DFT results

3C-SiC, Au-for-Si substitution (AuSi), defect conc. 1E20/cm³, zero charge, 3 unpaired e⁻ | r2SCAN + T-matrix and Boltzmann transport (remark: this method missed its lab check; leaves out scattering by the defect's spin or reorientation) | lattice thermal conductivity at 300 K (free paths limited by boundaries to 20 nm): 30.3 W/(m K) | lattice thermal conductivity at 300 K (free paths limited by boundaries to 100 nm): 68.1 W/(m K) | lattice thermal conductivity at 300 K (free paths limited by boundaries to 1000 nm): 108 W/(m K)